DFT results

Formula; Functional; Remark; Dissociation energy at 0 K [eV]
the gas-phase dissociation SiMe3(O2CH)⁺ → SiMe3⁺ + O2CH; ωB97M-V//ωB97X-D3(BJ); not checked against measurements; 2.22
the gas-phase dissociation WOBr3⁺ → WBr3⁺ + O; ωB97M-V//ωB97X-D3(BJ); "not checked against measurements; a ground state's spin is unsure"; 7.04